Simulation summary

[DFT-PBE] K1 La1 O6 Sr1 Te1 (No. 216): lowest q = 0 optical phonon frequency ν_opt (minus sign if imaginary) = -247.6 cm-1
[SevenNet-l3i5 (machine-learned potential)] As2 Ga2 In1 N1 (No. 156): heat of formation = 0.00 eV atom⁻¹